Fe3AlSi5 [Cmm2]
functional: r2SCAN
average volume per atom: 12.6 Å^3/atom

Ga4Al4GeSiSb4Te2 [P222]
functional: r²SCAN+rVV10
average volume per atom: 27.5 Å^3/atom